Calculated properties

With HSE06, we obtain for Ni incorporated on the B sublattice in boron nitride (F$\bar{4}$3m, No. 216) (charge +1, spin 1, about Cs symmetry, nucleus: B with 4 N at 1.53 to 1.57 Å, 2.61 Å from the atom with the most spin, mean of 2 alike) a quadrupole coupling eQVzz/h of ¹¹B of -0.26 MHz, a field-gradient asymmetry η of 0.19, a net spin on the atom (in its Voronoi cell) of 0.003 electrons, a net s spin on the atom (in its PAW sphere) of -0.001 electrons and a net p spin on the atom (in its PAW sphere) of -0.003 electrons.